First-principles data

formula, symmetry, case, method, formation enthalpy [eV per atom]
AlGe5Bi2, Cm, -, r2SCAN+rVV10, 0.05
Nb3N4, Cmcm, -, DFT-r2SCAN, -1.12
Pt4CuIn4, P-6m2, -, DFT-r2SCAN, -0.49
Li8LuScTi4Te13, P3m1, -, DFT-PBEsol, -0.92
Cs3AuPb2Sn2, Pmmn, -, r2SCAN+rVV10, -0.39
ordered Mg0.6Cd0.4O, P2_1/m, nonmagnetic calculation, DFT-r2SCAN, -2.20
Li4O(O2), Pm, -, DFT-r2SCAN, -1.70
NiSc3O6, Pa-3, -, r2SCAN+U, -3.13
Mn4Rh2IrPt, I4/mmm, -, DFT-r2SCAN, -0.51
Bi2HgSe4, R-3m, -, r2SCAN+D4, -0.35
Ag2Zn2O3(O2), P-4m2, -, DFT-r2SCAN, -0.72
MnPdGe2, Pmc21, -, DFT-r2SCAN, -0.26
Sc2Re, P-3m1, -, DFT-r2SCAN, -0.14
SrSc2IrO6, P1, -, DFT-r2SCAN, -2.79
ScHf3N5, Cm, -, DFT-r2SCAN, -1.91
AgGa4P3Se2, I-4m2, -, r2SCAN+rVV10, -0.50
Cu4MgO3, P2, -, DFT-r2SCAN, -0.94
AgHf2Se4, P2/c, -, r2SCAN+rVV10, -1.29
Ti2V3P5, Cmcm, -, r2SCAN+rVV10, -1.07
potassium aurate (KAuO2), Pmmm, -, DFT-r2SCAN, -0.91
Ta4N, I4_1md, -, DFT-r2SCAN, -0.60
PtMoO5, P2_1/c, -, DFT-r2SCAN, -1.40
RbLi3TiS4, R3m, -, HSEsol, -1.49
AuSn5Ge, Pm, -, DFT-r2SCAN, 0.00
Ti5Co2ZnC5, P4/mmm, -, DFT-PBEsol, -0.66
IrTaNbO7, P2_1/c, -, r2SCAN+rVV10, -2.40
SnGe2Sb, Imma, -, DFT-r2SCAN, 0.05
Fe3VO6, Pna2_1, -, DFT-r2SCAN, -1.91
PrCoGa2, Cmmm, -, DFT-r2SCAN, -0.51
GaRhO3, R-3, nonmagnetic calculation, r2SCAN+U, -1.52
NiPtS2, P42/m, -, r2SCAN+rVV10, -0.43
In3SbS4, Pnma, -, r2SCAN+rVV10, -0.64